Relaxed structures from a DFT study of Ge on Si's site near the interface of amorphous SiO2 on amorphous InGaZnO4

They can include metastable forms and reference structures, such as a clean host or a free molecule. Learned potentials proposed many of the starting structures, and made any amorphous part.

A periodic cell (Ga20GeIn20O150Si34Zn20, charge +3, net moment 1 μB), relaxed in r2SCAN:
245
Lattice="11 0 0 0 11 0 0 0 26.3236" pbc="T T T"
O 4.756 10.149 0.021
Si 9.463 10.186 0.141
O 6.687 1.757 0.329
O 7.801 9.862 0.317
O 9.795 0.682 0.501
O 1.44 7.456 0.532
O 4.543 3.565 0.619
Zn 8.744 2.206 0.653
Ga 6.323 10.972 0.687
O 1.911 2.371 0.831
O 9.384 6.258 0.753
O 6.44 7.388 0.842
In 5.238 5.661 0.883
O 2.114 10.312 0.911
O 10.133 9.119 1.202
Zn 0.185 6.124 1.324
In 8.348 7.895 1.503
Ga 1.005 8.792 1.877
Zn 2.899 3.774 1.995
In 1.876 0.92 2.317
O 9.009 3.25 2.251
O 0.999 4.662 2.33
O 6.036 10.692 2.472
O 4.238 5.314 2.685
Zn 4.61 9.318 2.712
O 2.764 8.408 2.859
Ga 10.662 3.502 2.966
O 0.119 7.345 3.025
O 5.982 2.754 3.18
O 0.758 10.182 3.227
O 3.505 10.868 3.412
O 0.443 1.946 3.476
Zn 7.837 2.445 3.523
O 3.11 2.474 3.493
O 8.135 8.509 3.483
Ga 5.5 4.421 3.78
Zn 3.675 6.919 3.76
Zn 7.41 10.25 3.846
O 6.961 5.524 3.898
In 5.025 1.14 4.045
Zn 0.786 5.788 4.133
Ga 2.272 9.743 4.218
O 8.546 0.787 4.267
O 5.149 8.163 4.291
O 10.337 4.425 4.604
In 9.926 8.07 4.594
In 10.617 0.517 4.735
Zn 6.85 7.343 4.736
O 2.464 6.082 5.006
Ga 2.522 2.139 5.221
O 6.199 10.832 5.305
In 8.356 4.893 5.37
O 1.715 0.484 5.498
O 4.755 4.487 5.465
O 7.281 3.084 5.62
O 8.561 6.935 5.727
O 10.449 9.699 5.696
O 2.671 8.932 5.776
O 4.224 1.793 5.959
O 0.179 6.946 6.037
Zn 5.086 9.241 6.024
O 1.849 3.495 6.345
In 7.86 1.146 6.378
O 10.066 1.758 6.41
Zn 10.825 3.573 6.431
Ga 3.185 4.913 6.353
Ga 1.891 7.43 6.503
Ga 5.655 3.465 6.756
O 6.237 7.926 7.033
O 9.389 4.756 7.295
In 2.069 10.417 7.312
O 3.02 6.351 7.491
Ga 10.006 6.578 7.466
Zn 10.048 9.72 7.565
O 4.275 10.117 7.617
O 8.199 10.499 7.585
Ga 4.5 0.944 7.707
O 6.13 1.799 7.665
O 6.552 4.867 7.72
O 3.99 3.84 7.905
Ga 7.527 8.82 7.965
O 1.509 8.593 8.21
O 2.73 1.203 8.312
O 9.221 8.054 8.259
Zn 10.281 1.589 8.411
Ga 2.344 2.998 8.429
Zn 5.671 6.606 8.399
O 0.266 10.931 8.481
O 8.464 2.228 8.554
Ga 7.951 4.037 8.637
O 0.496 3.193 8.749
O 0.379 6.094 8.722
In 2.28 6.92 9.414
Ga 6.82 1.469 9.471
O 4.332 7.638 9.518
Ga 10.77 4.654 9.664
O 6.874 9.105 9.685
O 5.04 0.704 9.757
Zn 4.806 4.104 9.807
In 4.785 9.602 9.805
O 8.942 4.923 9.943
O 6.583 3.287 10.024
Zn 0.882 9.586 9.956
O 3.087 3.051 10.23
O 6.302 6.151 10.425
O 3.505 5.552 10.586
O 2.804 10.102 10.731
O 10.332 10.369 10.836
In 3.079 1.117 10.882
O 7.662 0.736 10.96
In 8.364 9.653 11.001
O 1.363 8.015 11.063
Ga 7.954 5.929 11.193
O 0.548 5.012 11.309
Ga 4.784 6.765 11.299
O 9.812 2.573 11.402
Zn 2.372 4.278 11.534
O 8.976 7.382 11.675
Ga 10.59 0.945 11.823
In 7.802 2.717 11.845
O 1.28 1.636 11.947
O 4.785 8.547 12.035
In 0.158 6.938 12.362
O 5.744 2.662 12.525
Zn 10.613 3.891 12.619
O 7.678 4.717 12.572
In 2.717 8.984 12.732
O 7.611 9.51 12.944
O 3.616 1.145 12.983
O 4.584 5.782 13.062
O 9.93 0.08 13.367
O 2.213 6.917 13.372
Si 5.086 1.508 13.512
O 2.47 4.212 13.458
Ga 5.777 9.19 13.545
Zn 8.554 7.913 13.604
O 5.949 0.173 13.651
O 10.279 5.544 13.656
O 10.455 8.439 13.691
O 1.396 10.25 13.735
Zn 7.935 0.239 13.863
In 6.038 4.429 13.856
Si 3.13 5.667 13.892
In 1.892 2.043 13.957
O 8.242 2.154 14.022
O 10.878 2.726 14.134
Si 10.867 9.94 14.129
O 6.619 7.705 14.381
O 4.103 9.274 14.503
O 5.112 2.641 14.699
Si 9.492 2.617 14.985
Si 9.806 5.519 15.206
O 8.686 6.713 15.388
O 9.125 4.096 15.538
O 3.485 5.687 15.469
O 6.429 5.297 15.595
Si 7.036 6.757 15.645
O 10.406 10.104 15.683
O 2.383 2.078 15.881
Si 4.094 9.745 16.078
O 9.778 1.626 16.218
O 0.066 5.777 16.154
O 5.413 10.674 16.238
O 7.938 10.867 16.367
O 2.793 10.571 16.526
Si 9.549 0.082 16.639
O 4.461 3.782 17.036
Si 3.636 5.159 17.006
Si 2.566 1.081 17.119
O 6.701 7.449 17.052
O 4.281 8.507 17.076
Si 6.56 0.26 17.195
O 6.348 1.857 17.369
O 2.129 4.993 17.593
Si 0.63 5.596 17.649
Si 5.301 7.547 17.875
O 3.845 1.491 18.049
Si 5.024 2.607 17.979
O 4.497 6.155 17.965
O 1.271 1.083 18.074
O 9.958 10.839 18.169
O 0.662 7.081 18.295
O 10.64 4.648 18.523
O 6.581 10.57 18.651
Si 10.989 0.8 18.992
O 10.149 2.149 19.274
O 5.781 8.14 19.312
O 5.447 3.218 19.429
O 2.696 8.203 19.602
Si 1.246 7.483 19.735
Si 10.364 3.655 19.77
Si 5.952 9.686 19.84
O 3.139 4.074 20.163
O 4.431 10.112 20.232
O 0.444 0.128 20.375
O 0.264 8.503 20.514
O 1.433 6.137 20.605
Si 4.663 3.902 20.666
O 9.067 4.104 20.663
O 0.636 3.663 20.769
Si 3.435 8.984 20.817
Si 1.88 4.645 20.984
O 5.183 5.39 21.085
O 6.818 9.839 21.185
Si 0.717 9.85 21.308
O 4.28 7.875 21.683
O 2.291 9.7 21.701
O 4.771 2.957 21.976
Si 5.335 6.706 21.981
O 6.921 7.057 21.977
Si 8.721 3.907 22.223
O 7.278 3.278 22.511
O 2.377 4.646 22.513
O 10.905 10.015 22.675
Si 6.796 10.393 22.723
O 6.14 0.869 22.787
O 9.848 2.981 22.945
Si 5.948 2.449 22.952
O 8.752 5.379 23.006
O 9.21 8.041 22.957
Si 8.097 6.898 23.065
O 8.359 10.568 23.134
Si 9.579 9.564 23.438
O 5.102 6.462 23.643
O 6.053 9.396 23.733
Ge 1.891 4.853 24.129
Si 10.483 3.164 24.416
O 5.588 2.796 24.5
O 0.189 4.651 24.498
O 2.183 6.513 24.489
O 7.5 6.884 24.597
O 0.58 2.047 24.806
O 2.7 3.568 24.985
O 9.894 9.616 25.015
O 2.773 9.034 25.096
O 2.927 0.827 25.252
In 5.777 8.155 25.275
Si 2.041 2.178 25.545
O 9.249 3.346 25.463
In 8.482 5.278 25.559
Si 2.571 7.519 25.683
Si 3.139 10.372 25.962
Si 5.821 3.06 26.075
O 4.068 7.094 26.189
O 6.742 4.427 26.275

A periodic cell (Ga20GeIn20O150Si34Zn20, charge +4), relaxed in r2SCAN:
245
Lattice="11 0 0 0 11 0 0 0 26.3236" pbc="T T T"
Si 9.438 10.19 0.154
O 6.676 1.743 0.315
O 4.592 10.209 0.307
O 7.788 9.881 0.351
O 9.8 0.677 0.546
O 1.377 7.478 0.53
Zn 8.714 2.189 0.647
O 4.535 3.537 0.633
Ga 6.29 10.961 0.668
O 1.868 2.397 0.848
In 5.186 5.638 0.844
O 9.332 6.208 0.849
O 6.384 7.364 0.753
O 1.944 10.332 0.897
O 10.082 9.101 1.211
Zn 0.161 6.14 1.325
In 8.262 7.889 1.449
Ga 0.944 8.819 1.848
Zn 2.882 3.775 1.984
In 1.809 0.938 2.309
O 8.985 3.222 2.265
O 0.978 4.673 2.339
Zn 4.513 9.399 2.43
O 6.041 10.725 2.485
O 4.221 5.32 2.68
O 2.775 8.429 2.813
Ga 10.638 3.517 2.964
O 0.145 7.364 3.039
O 5.984 2.774 3.186
O 0.729 10.171 3.256
O 3.469 10.892 3.344
O 0.412 1.961 3.496
O 3.101 2.488 3.495
O 8.116 8.506 3.463
Zn 7.827 2.428 3.551
Zn 3.686 6.95 3.715
Ga 5.481 4.437 3.767
Zn 7.373 10.233 3.837
O 6.934 5.556 3.93
In 5.004 1.139 3.992
Zn 0.8 5.791 4.113
O 5.17 8.181 4.234
Ga 2.284 9.741 4.179
O 8.522 0.76 4.297
O 10.323 4.447 4.603
In 9.928 8.087 4.568
In 10.62 0.509 4.746
Zn 6.838 7.375 4.744
O 2.474 6.117 4.99
Ga 2.533 2.147 5.221
O 6.167 10.82 5.291
In 8.352 4.911 5.385
O 1.725 0.492 5.492
O 4.753 4.489 5.459
O 7.3 3.089 5.609
O 8.523 6.971 5.683
O 2.721 8.945 5.744
O 10.439 9.695 5.707
O 4.245 1.79 5.942
O 0.172 6.954 6.041
Zn 5.021 9.242 5.966
O 1.863 3.506 6.346
Ga 3.188 4.928 6.335
In 7.881 1.158 6.39
O 10.072 1.776 6.403
Zn 10.838 3.588 6.404
Ga 1.905 7.448 6.48
Ga 5.659 3.466 6.742
O 6.237 7.919 6.962
O 9.412 4.784 7.293
In 2.077 10.427 7.302
O 3.031 6.359 7.474
Ga 10.073 6.578 7.518
Zn 10.066 9.721 7.581
O 4.31 10.104 7.596
O 8.204 10.491 7.574
Ga 4.529 0.934 7.681
O 6.155 1.799 7.651
O 6.587 4.879 7.68
O 4.017 3.849 7.906
Ga 7.532 8.808 7.922
O 9.223 8.043 8.248
O 1.534 8.579 8.17
O 2.771 1.202 8.304
Zn 10.327 1.58 8.392
Ga 2.377 2.997 8.43
Zn 5.677 6.585 8.371
O 8.505 2.226 8.54
O 0.304 10.924 8.469
Ga 7.972 4.041 8.626
O 0.528 3.183 8.758
O 0.41 6.08 8.761
In 2.305 6.936 9.4
Ga 6.842 1.456 9.457
O 4.372 7.617 9.492
O 5.079 0.68 9.74
Ga 10.787 4.627 9.681
O 6.894 9.068 9.653
Zn 4.84 4.1 9.814
In 4.811 9.584 9.806
O 6.628 3.283 9.975
O 8.959 4.906 9.952
Zn 0.914 9.606 9.958
O 3.127 3.049 10.234
O 6.298 6.101 10.42
O 3.503 5.562 10.583
O 2.834 10.098 10.721
O 10.349 10.353 10.845
O 7.718 0.715 10.929
In 3.133 1.113 10.897
In 8.408 9.592 10.957
O 1.375 8.013 11.054
Ga 7.947 5.894 11.21
O 0.551 4.984 11.331
Ga 4.803 6.737 11.322
O 9.832 2.555 11.427
Zn 2.388 4.275 11.524
O 8.964 7.364 11.67
Ga 10.621 0.919 11.831
In 7.807 2.72 11.833
O 1.308 1.625 11.947
O 4.801 8.536 12.023
O 5.779 2.582 12.428
In 0.18 6.93 12.362
Zn 10.626 3.875 12.642
O 7.663 4.696 12.594
In 2.731 8.981 12.728
O 7.631 9.511 12.915
O 3.645 1.108 12.99
O 4.598 5.754 13.063
O 9.93 0.074 13.378
O 2.229 6.915 13.36
Si 5.117 1.536 13.523
O 2.474 4.212 13.451
Ga 5.779 9.21 13.534
Zn 8.547 7.903 13.601
O 5.983 0.17 13.655
O 10.298 5.529 13.657
O 10.437 8.427 13.672
O 1.385 10.222 13.724
Zn 7.95 0.252 13.794
In 5.99 4.294 13.875
Si 3.144 5.665 13.893
In 1.957 2.065 13.953
O 8.262 2.144 14.036
O 10.902 2.704 14.133
Si 10.859 9.921 14.136
O 6.637 7.703 14.327
O 4.126 9.288 14.502
O 5.045 2.592 14.739
Si 9.52 2.594 15.002
Si 9.814 5.511 15.209
O 8.674 6.695 15.355
O 9.156 4.077 15.545
O 6.416 5.288 15.548
O 3.479 5.694 15.469
Si 7.02 6.744 15.606
O 10.392 10.065 15.684
O 2.296 2.135 15.922
Si 4.117 9.777 16.079
O 9.819 1.593 16.22
O 0.057 5.814 16.162
O 5.444 10.679 16.271
O 7.953 10.868 16.425
O 2.816 10.634 16.473
Si 9.563 0.054 16.659
Si 3.625 5.185 17.015
O 6.664 7.461 16.99
Si 2.576 1.11 17.13
O 4.486 3.83 17.063
O 4.253 8.539 17.085
Si 6.579 0.282 17.241
O 6.372 1.882 17.399
O 2.119 5.006 17.591
Si 0.617 5.606 17.661
Si 5.293 7.579 17.865
O 3.861 1.539 18.028
Si 5.054 2.648 17.995
O 4.479 6.193 17.961
O 1.306 1.073 18.109
O 10.012 10.796 18.174
O 0.646 7.074 18.338
O 10.622 4.629 18.492
O 6.585 10.619 18.711
Si 0.003 0.784 19.008
O 10.141 2.125 19.233
O 5.814 8.168 19.279
O 5.447 3.26 19.448
Si 10.362 3.631 19.741
O 2.695 8.138 19.66
Si 1.222 7.467 19.787
Si 5.936 9.694 19.863
O 3.156 4.158 20.188
O 4.398 10.096 20.205
O 0.476 0.147 20.398
O 0.262 8.529 20.538
O 9.068 4.061 20.636
O 0.657 3.614 20.703
Si 4.677 3.956 20.696
O 1.345 6.122 20.669
Si 3.452 8.95 20.849
Si 1.854 4.635 21.002
O 5.236 5.408 21.15
O 6.751 9.822 21.246
Si 0.739 9.863 21.337
O 4.351 7.898 21.698
O 2.307 9.686 21.727
O 4.767 2.964 21.975
O 6.94 7.119 22.049
Si 5.351 6.69 22.127
Si 8.729 3.903 22.202
O 7.283 3.29 22.524
O 2.294 4.574 22.544
O 10.919 10.075 22.697
O 6.147 0.889 22.792
Si 6.77 10.401 22.773
O 9.857 2.98 22.933
O 8.799 5.382 22.943
O 9.292 8.052 22.91
Si 5.946 2.468 22.953
Si 8.178 6.903 23.047
O 8.349 10.543 23.14
Si 9.595 9.567 23.436
O 5.059 6.413 23.697
O 6.042 9.513 23.905
Ge 1.845 4.885 24.152
Si 10.462 3.159 24.415
O 5.565 2.798 24.5
O 2.063 6.561 24.478
O 0.144 4.653 24.55
O 7.704 6.924 24.624
O 0.565 2.051 24.813
O 2.663 3.617 25.037
O 9.878 9.636 25.025
In 5.751 7.869 25.056
O 2.756 9.054 25.131
O 2.899 0.847 25.29
O 9.211 3.312 25.453
Si 2.017 2.207 25.559
In 8.499 5.259 25.581
Si 2.517 7.527 25.68
Si 3.054 10.392 26.012
Si 5.813 3.053 26.069
O 3.979 7.057 26.216
O 6.731 4.419 26.276

A periodic cell (Ga20GeIn20O150Si34Zn20, charge -1, net moment 1 μB), relaxed in r2SCAN:
245
Lattice="11 0 0 0 11 0 0 0 26.3236" pbc="T T T"
O 4.778 10.312 0.05
Si 9.326 10.091 0.114
O 7.635 9.984 0.159
O 9.773 0.568 0.428
O 6.744 1.9 0.396
O 1.551 7.5 0.528
Zn 8.856 2.169 0.612
O 4.661 3.743 0.593
Zn 0.46 5.796 0.593
Ga 6.301 0.166 0.743
O 2.139 2.503 0.756
O 2.133 10.45 0.841
In 5.406 5.811 0.949
O 9.559 6.05 0.972
O 6.657 7.479 1.132
O 10 9.052 1.187
In 8.643 7.571 1.934
Ga 0.918 8.722 1.933
Zn 3.001 3.888 1.995
In 1.911 1.011 2.236
O 9.054 3.253 2.185
O 1.07 4.748 2.199
O 6.075 10.793 2.502
O 4.3 5.409 2.69
Zn 4.641 9.379 2.726
Ga 10.699 3.624 2.875
O 2.704 8.459 2.85
O 10.945 7.479 3.097
O 6.015 2.856 3.171
O 0.74 10.254 3.158
O 0.451 2.027 3.345
O 3.531 10.929 3.35
O 3.149 2.542 3.457
Zn 7.874 2.499 3.488
O 8.163 8.55 3.706
Ga 5.569 4.525 3.795
Zn 3.669 6.997 3.756
O 7.03 5.647 3.919
Zn 0.806 5.919 3.92
Zn 7.418 10.297 3.886
In 5.053 1.218 4.024
O 8.568 0.837 4.244
Ga 2.258 9.845 4.17
O 5.141 8.22 4.269
O 10.376 4.538 4.515
In 10.65 0.616 4.678
In 9.965 8.189 4.818
O 2.425 6.144 4.95
Zn 6.837 7.409 4.901
Ga 2.57 2.223 5.19
O 6.173 10.894 5.298
O 1.765 0.571 5.407
In 8.412 4.947 5.391
O 4.781 4.594 5.461
O 7.296 3.157 5.593
O 2.669 9.016 5.725
O 10.601 9.847 5.796
O 4.271 1.902 5.934
O 8.607 6.964 5.896
Zn 5.034 9.319 5.978
O 0.205 7.005 6.121
O 10.118 1.87 6.327
O 1.88 3.569 6.298
Zn 10.88 3.663 6.338
Ga 3.171 4.991 6.296
In 7.929 1.238 6.37
Ga 1.907 7.533 6.527
Ga 5.65 3.512 6.744
O 6.216 7.94 6.944
O 9.46 4.77 7.312
In 2.003 10.497 7.263
O 3.041 6.4 7.456
Ga 10.003 6.631 7.519
O 8.174 10.506 7.5
O 6.15 1.832 7.631
O 4.256 10.151 7.586
Ga 4.521 0.972 7.675
O 6.603 4.913 7.676
Zn 10.044 9.834 7.665
O 4.021 3.914 7.915
Ga 7.523 8.822 7.889
O 2.761 1.27 8.229
O 1.587 8.623 8.193
O 9.222 8.128 8.321
Zn 10.377 1.668 8.351
Zn 5.651 6.6 8.352
O 0.332 0.003 8.482
O 8.504 2.217 8.475
Ga 2.409 3.046 8.458
Ga 7.979 4.028 8.605
O 0.573 3.251 8.768
O 0.364 6.164 8.795
Ga 6.847 1.456 9.422
In 2.291 6.959 9.41
O 4.362 7.623 9.502
O 6.84 9.073 9.603
O 5.054 0.71 9.706
Ga 10.782 4.676 9.666
In 4.766 9.609 9.733
Zn 4.86 4.117 9.84
O 6.64 3.292 9.94
O 8.948 4.893 9.95
Zn 0.943 9.644 9.977
O 3.15 3.045 10.258
O 6.273 6.079 10.443
O 3.476 5.566 10.6
O 2.854 10.116 10.746
O 7.692 0.69 10.883
In 8.379 9.603 10.875
O 10.327 10.311 10.858
In 3.16 1.126 10.957
O 1.393 8.005 11.1
Ga 7.924 5.844 11.223
O 0.543 4.972 11.333
Ga 4.777 6.734 11.319
O 9.78 2.521 11.419
Zn 2.371 4.266 11.538
O 8.968 7.296 11.661
Ga 10.583 0.893 11.798
In 7.747 2.682 11.801
O 1.281 1.595 11.956
O 4.762 8.495 12.052
In 0.14 6.904 12.341
O 5.723 2.513 12.367
Zn 10.586 3.831 12.613
O 7.615 4.653 12.605
In 2.696 8.933 12.716
O 7.573 9.467 12.805
O 3.612 1.108 13.051
O 4.567 5.721 13.095
O 9.935 0.066 13.394
O 2.182 6.867 13.407
Si 5.112 1.535 13.543
O 2.453 4.167 13.474
Zn 8.511 7.899 13.539
Ga 5.761 9.199 13.519
Zn 7.916 0.223 13.619
O 10.231 5.497 13.639
O 5.936 0.132 13.661
O 10.405 8.394 13.685
O 1.375 10.166 13.762
In 5.952 4.219 13.894
Si 3.112 5.625 13.904
In 1.904 2.02 13.975
O 8.22 2.104 14.002
Si 10.835 9.891 14.125
O 10.865 2.688 14.152
O 6.652 7.76 14.405
O 4.081 9.216 14.51
O 5.091 2.529 14.793
Si 9.466 2.544 14.968
Si 9.757 5.45 15.181
O 8.656 6.643 15.417
O 9.093 4.023 15.539
O 6.354 5.298 15.541
O 3.414 5.65 15.498
Si 7.004 6.728 15.62
O 10.363 10.024 15.688
O 2.119 2.022 15.959
O 0.045 5.694 16.116
Si 4.054 9.693 16.072
O 9.715 1.544 16.213
O 5.375 10.6 16.275
O 2.742 10.518 16.507
O 7.895 10.752 16.477
Si 9.499 -0.001 16.636
Si 3.587 5.125 17.022
O 6.655 7.403 17.047
Si 2.477 1.009 17.128
O 4.392 3.749 17.083
O 4.22 8.463 17.095
Si 6.513 0.19 17.231
O 6.322 1.792 17.376
O 2.087 4.962 17.643
Si 0.567 5.513 17.619
Si 4.973 2.526 17.931
Si 5.263 7.506 17.871
O 3.796 1.418 18.003
O 4.451 6.12 17.977
O 1.271 0.949 18.208
O 9.941 10.736 18.161
O 0.532 6.994 18.287
O 10.566 4.535 18.447
O 6.461 10.552 18.721
Si 10.92 0.699 19.024
O 10.049 2.047 19.255
O 5.739 8.09 19.318
O 5.389 3.072 19.411
O 2.583 8.107 19.586
Si 10.336 3.558 19.714
Si 1.141 7.374 19.72
Si 5.861 9.621 19.887
O 4.327 9.977 20.295
O 0.282 0.024 20.438
O 3.158 4.021 20.379
O 0.162 8.385 20.517
O 0.685 3.476 20.587
Si 4.734 3.855 20.646
O 1.349 6.012 20.556
O 9.136 4.104 20.677
O 5.301 5.367 20.827
Si 3.329 8.832 20.837
Si 1.788 4.539 21.029
O 6.713 9.798 21.24
Si 0.61 9.727 21.328
O 4.079 7.669 21.698
O 2.184 9.578 21.699
O 4.968 3.034 22.021
Si 5.085 6.443 22.017
Si 8.841 3.963 22.264
O 6.558 7.009 22.315
O 7.546 3.04 22.514
O 1.875 4.59 22.632
O 10.836 9.855 22.717
O 8.952 8.044 22.849
Si 6.749 10.37 22.776
O 6.078 0.844 22.866
Si 6.115 2.444 22.996
O 10.169 3.409 22.996
O 8.565 5.416 22.983
O 8.331 10.601 23.095
Si 7.887 6.892 23.192
O 4.522 5.632 23.329
Si 9.451 9.49 23.42
O 6.081 9.36 23.819
Ge 2.952 5.075 23.879
O 5.79 2.902 24.516
Si 10.577 3.438 24.574
O 2.276 6.483 24.644
O 0.739 2.344 24.825
O 7.567 6.917 24.789
O 3.02 3.646 24.858
O 9.719 9.439 25.001
O 2.993 0.923 25.141
O 2.841 9.121 25.089
O 10.927 4.926 25.161
O 9.139 3.177 25.321
Si 2.235 2.35 25.466
In 8.705 5.277 25.631
In 6.184 8.458 25.634
Si 2.741 7.612 25.711
Si 3.172 10.491 25.924
Si 5.958 3.218 26.099
O 4.29 7.26 26.164
O 6.881 4.563 26.311

A periodic cell (Ga20GeIn20O150Si34Zn20, charge +2), relaxed in r2SCAN:
245
Lattice="11 0 0 0 11 0 0 0 26.3236" pbc="T T T"
Si 9.453 10.193 0.145
O 6.68 1.739 0.312
O 4.603 10.222 0.287
O 7.8 9.888 0.357
O 9.816 0.686 0.5
O 1.375 7.48 0.53
Zn 8.721 2.183 0.641
O 4.537 3.534 0.629
O 6.404 7.348 0.729
Ga 6.291 10.955 0.673
O 1.869 2.399 0.847
O 9.343 6.217 0.844
In 5.192 5.637 0.852
O 1.954 10.343 0.898
O 10.1 9.115 1.209
Zn 0.164 6.148 1.343
In 8.279 7.905 1.431
Ga 0.95 8.82 1.859
Zn 2.873 3.783 1.995
O 8.991 3.229 2.245
In 1.822 0.94 2.319
O 0.978 4.675 2.344
Zn 4.544 9.374 2.512
O 6.049 10.725 2.487
O 4.213 5.316 2.678
O 2.75 8.428 2.812
Ga 10.633 3.519 2.965
O 0.132 7.364 3.046
O 5.973 2.755 3.181
O 0.729 10.185 3.254
O 8.119 8.508 3.432
O 3.475 10.886 3.361
O 0.413 1.966 3.492
Zn 7.826 2.446 3.534
O 3.095 2.487 3.493
Zn 3.665 6.95 3.72
Ga 5.474 4.42 3.762
Zn 7.397 10.241 3.833
O 6.937 5.521 3.884
In 5.016 1.123 4.01
Zn 0.782 5.799 4.135
O 5.142 8.199 4.22
Ga 2.277 9.736 4.183
O 8.531 0.778 4.278
O 10.309 4.449 4.6
Zn 6.83 7.359 4.64
In 9.903 8.079 4.574
In 10.616 0.513 4.743
O 2.469 6.107 4.995
Ga 2.528 2.145 5.22
O 6.189 10.821 5.3
In 8.328 4.924 5.386
O 1.716 0.495 5.492
O 4.749 4.487 5.456
O 7.29 3.091 5.607
O 8.503 6.971 5.684
O 2.688 8.941 5.748
O 10.406 9.699 5.699
O 4.237 1.789 5.939
O 0.168 6.951 6.041
Zn 5.061 9.232 5.979
O 1.853 3.507 6.34
Ga 3.183 4.925 6.337
In 7.875 1.152 6.375
O 10.063 1.778 6.396
Zn 10.823 3.586 6.401
Ga 1.892 7.448 6.5
Ga 5.657 3.467 6.742
O 6.213 7.931 7.018
O 9.404 4.781 7.29
In 2.068 10.424 7.302
O 3.019 6.349 7.482
Ga 10.049 6.581 7.504
O 6.146 1.799 7.643
Zn 10.055 9.726 7.581
O 4.289 10.106 7.594
O 8.193 10.501 7.591
Ga 4.519 0.934 7.684
O 6.582 4.881 7.674
O 4.009 3.845 7.903
Ga 7.524 8.813 7.936
O 1.531 8.573 8.176
O 2.76 1.206 8.295
O 9.216 8.047 8.251
Zn 10.318 1.577 8.39
Ga 2.368 2.995 8.431
Zn 5.676 6.594 8.387
O 8.497 2.23 8.533
O 0.3 10.923 8.456
Ga 7.965 4.041 8.622
O 0.521 3.188 8.755
O 0.394 6.087 8.755
Ga 6.837 1.464 9.447
In 2.295 6.933 9.411
O 4.352 7.624 9.513
O 5.068 0.688 9.731
Ga 10.781 4.633 9.678
O 6.887 9.076 9.671
Zn 4.829 4.095 9.817
In 4.802 9.589 9.793
O 8.953 4.907 9.949
O 6.619 3.293 9.963
Zn 0.912 9.615 9.966
O 3.114 3.044 10.233
O 6.303 6.12 10.42
O 3.508 5.551 10.587
O 2.834 10.105 10.729
O 10.343 10.368 10.85
O 7.702 0.724 10.918
In 3.135 1.117 10.917
In 8.4 9.627 10.959
O 1.378 8.013 11.064
Ga 7.948 5.896 11.211
O 0.554 4.989 11.325
Ga 4.8 6.742 11.319
O 9.822 2.555 11.421
Zn 2.384 4.271 11.532
O 8.978 7.355 11.669
Ga 10.619 0.929 11.841
In 7.8 2.717 11.829
O 1.309 1.63 11.962
O 4.799 8.537 12.03
O 5.772 2.574 12.404
In 0.175 6.931 12.36
Zn 10.618 3.875 12.635
O 7.659 4.696 12.592
In 2.734 8.977 12.728
O 7.633 9.518 12.908
O 3.646 1.123 13.003
O 4.603 5.756 13.067
O 9.943 0.083 13.395
O 2.232 6.913 13.369
Si 5.127 1.546 13.523
O 2.481 4.214 13.459
Ga 5.788 9.217 13.529
Zn 8.549 7.907 13.585
O 5.979 0.172 13.658
O 10.297 5.532 13.661
O 10.442 8.428 13.679
O 1.395 10.213 13.735
Zn 7.95 0.254 13.813
In 5.992 4.285 13.88
Si 3.151 5.666 13.896
In 1.958 2.069 13.973
O 8.265 2.154 14.039
O 10.906 2.712 14.135
Si 10.866 9.923 14.138
O 6.641 7.709 14.326
O 4.133 9.285 14.504
O 5.078 2.586 14.747
Si 9.525 2.599 14.999
Si 9.814 5.515 15.209
O 8.677 6.697 15.366
O 6.421 5.292 15.548
O 3.482 5.699 15.475
O 9.166 4.08 15.556
Si 7.022 6.748 15.6
O 10.402 10.065 15.692
O 2.271 2.142 15.94
Si 4.121 9.777 16.075
O 9.821 1.597 16.22
O 0.06 5.819 16.164
O 5.454 10.67 16.276
O 7.958 10.871 16.429
O 2.824 10.638 16.464
Si 9.571 0.058 16.658
Si 3.635 5.186 17.019
O 6.668 7.47 16.985
Si 2.577 1.113 17.129
O 4.468 3.822 17.068
O 4.248 8.539 17.084
Si 6.581 0.283 17.244
O 6.372 1.883 17.401
O 2.126 5.025 17.601
Si 0.621 5.61 17.66
Si 5.297 7.583 17.858
O 3.866 1.524 18.035
Si 5.046 2.644 17.992
O 4.494 6.193 17.962
O 1.322 1.04 18.128
O 10.012 10.794 18.175
O 0.635 7.077 18.344
O 10.631 4.626 18.491
O 6.592 10.625 18.716
Si 0.015 0.769 19.012
O 10.157 2.117 19.228
O 5.821 8.173 19.271
O 5.45 3.255 19.446
Si 10.37 3.621 19.734
O 2.695 8.14 19.654
Si 1.227 7.467 19.788
Si 5.939 9.696 19.865
O 3.158 4.138 20.193
O 4.399 10.096 20.198
O 0.454 0.133 20.413
O 9.068 4.045 20.621
O 0.266 8.517 20.55
O 0.658 3.614 20.707
Si 4.684 3.948 20.697
O 1.356 6.117 20.662
Si 3.461 8.945 20.845
Si 1.86 4.63 21.002
O 5.229 5.403 21.148
O 6.752 9.824 21.245
Si 0.743 9.855 21.348
O 4.356 7.892 21.689
O 2.315 9.681 21.723
O 4.774 2.954 21.976
O 6.937 7.108 22.04
Si 5.346 6.68 22.139
Si 8.733 3.9 22.19
O 7.29 3.283 22.517
O 2.295 4.575 22.545
O 10.939 10.052 22.718
O 6.157 0.883 22.803
Si 6.782 10.391 22.779
O 9.864 2.981 22.924
O 8.811 5.382 22.909
O 9.288 8.049 22.889
Si 5.954 2.46 22.953
Si 8.179 6.896 23.032
O 8.366 10.547 23.119
Si 9.596 9.559 23.432
O 5.058 6.398 23.701
O 6.056 9.502 23.904
Ge 1.852 4.891 24.155
Si 10.464 3.167 24.408
O 5.576 2.801 24.499
O 0.148 4.659 24.539
O 2.065 6.566 24.482
O 7.719 6.91 24.611
O 0.571 2.062 24.804
O 2.666 3.62 25.037
In 5.751 7.853 25.037
O 9.868 9.604 25.022
O 2.759 9.055 25.139
O 2.896 0.85 25.284
O 9.212 3.318 25.441
Si 2.019 2.209 25.561
In 8.496 5.262 25.596
Si 2.521 7.529 25.69
Si 3.065 10.396 26.017
Si 5.817 3.049 26.072
O 3.978 7.051 26.228
O 6.736 4.413 26.285
